[DFT (r2SCAN)] MgSn3N4 in Pm-3m: atomic volume = 12.7 Å3/atom